According to PBEsol (partly with r2SCAN force constants) + T-matrix and Boltzmann transport, the Mo_i defect in cubic BN (1 × 10²⁰ neutral defects per cubic centimeter) (remark: the same calculation in r2SCAN missed its lab check; from a small supercell, whose images affect the defect strongly) has a relative decrease in lattice thermal conductivity κL at 300 K of 81 % and an increase in thermal resistivity at 300 K of 4.8 m K/kW.